TaSb2 in C2/m by DFT-PBEsol => mean distance from the Sb site to its first shell of neighbours 2.908 Å